We ran r2SCAN on an In atom (bonded to 5 O; 3.47 Å from the defect) at interstitial H (charge -1; as H on metal; nearest metals Zn at 1.6 Å, Zn at 1.7 Å, Zn at 3.0 Å, Ga at 3.1 Å and Zn at 3.2 Å) in amorphous InGaZnO4 (remark: not checked against measurements; a learned potential made the glass; usually not the lowest form at this charge; without the cell's charged background, about 0.2 eV higher per unit of positive charge; with the core hole its sign may differ) and found that its initial-state In 1s binding-energy shift (relative to its element's mean in the defect-free film) is -0.29 eV and its initial-state In 1s binding-energy shift (relative to the same atom without the defect) is -0.13 eV.